When tetragonal P42/nmc ZrO2 with Ni substituting 3.12% of the cation sites and charge-compensating vacancies on 1.56% of the O sites (stress-free, Zr31NiO63 SQS supercell, one configuration) is calculated with HSE06 hybrid DFT (remark: not checked against measurements), the shortest edge length of the pseudo-cubic unit cell is 5.073 Å, the median of the three pseudocubic lattice parameters is 5.073 Å and the longest pseudocubic lattice constant is 5.187 Å.